Calculated properties

vdW-DF gives Al3In2As5 (space group C2) a hole conductivity effective mass (directional harmonic mean) of 0.134 m_0.
r2SCAN gives a neutral bismuth vacancy in Al2BiScO6 (space group R3) (relative to the pure elements, supercell of 40 atoms) a ΔE_f of 5.4 eV.
PBEsol gives CdPt2Sr2 (100) (space group Immm) (film 9.1 angstroms in thickness) an average DOS within approximately ±0.2 eV of the Fermi level of 0.451 states/eV per atom.
LDA gives an ultrathin sheet of ZnSnTe2 (space group R3m) (thickness 1 layer) an electron effective mass of 0.32 m_0.
PBE predicts that B2 cobalt monoaluminide (110) (space group Pm-3m) (film 10.0 angstroms in thickness) has an average DOS within approximately ±0.2 eV of the Fermi level of 0.614 states/eV per atom.
HSEsol gives SnHfS4 (space group P3m1) a calculated largest gap near E_F of 1.920 eV and a calculated HOMO-LUMO energy gap ΔE_HL of 1.920 eV.
r2SCAN gives the (110) face of CaB6 (calcium boride) (space group Pm-3m) (film 8.8 angstroms in thickness) an electron work function of 5.1 eV. In the lab, CaB6 (Pm-3m) shows a work function of 2.86 eV (thermionic emission).
PBEsol predicts that beta-Pd3Mg (space group Pm-3m) (remark: doubtful) has an average DOS within approximately ±0.4 eV of the Fermi level of 0.825 states/eV per atom.
PBE gives MoPAs (110) (space group Cmc21) (film 12.4 angstroms in thickness) an average nearest-neighbor distance of 2.377 Å, a slab thickness d between the centres of the outermost atoms of 11.73 Å and a minimum atomic pair distance r_min of 2.321 Å.
PBE gives SnMo3 (0001) (space group P63/mmc) (film 7.0 angstroms in thickness) (remark: doubtful: it includes the strain energy of another functional's geometry) a surface energy γ of 1.4 J/m2.
PBEsol predicts that SnSiO4 (space group P321) has a V/N of 20 Å^3/atom.
LDA predicts that a neutral zinc vacancy in ZnSnO3 (zinc tin trioxide) (space group R32) (supercell of 40 atoms) has a M_tot per cell of 2 μB and a highest spin moment of any atom of 0.282 μB.
r2SCAN gives the (001) surface of Ge7Si (space group C2/m) (8.0 Å film, hydrogen-capped) an E_vac − E_CBM of 3.2 eV.
SevenNet-0 (machine-learned potential) gives GeSi2N4 (space group P21/m) a formation energy of -0.8 eV atom⁻¹.
PBE+D3(BJ) predicts that BiSb3Te6 (space group Pm) has an average distance from Bi to its 6 nearest neighbors of 3.138 Å and an average distance from Sb to its 6 nearest neighbors of 3.080 Å.
PBE predicts that NiCoSi4 (100) (space group Pmmn) (film 3.8 angstroms in thickness) has an average nearest-neighbor distance of 2.301 Å, a slab thickness d between the centres of the outermost atoms of 2.102 Å and a minimum atomic pair distance r_min of 2.290 Å.